Calculated properties

Crystal & Symmetry & System & Method & Computed electronic band gap [eV] \\
\hline
MgZn2Cl6 & C2/m & - & HSE & 5.94 \\
C6H12N2PdS4 & P-1 & pressure: 6 GPa & DD-r2SCANH & 3.76 \\
ordered Mg0.5Zn0.5Pt3 & Fm-3m & (111) in-plane biaxial strain of -0.8% & HSE & 0.00 \\
MnFeZn2 & I4/mmm & pressure: 3 GPa & r²SCAN & 0.00 \\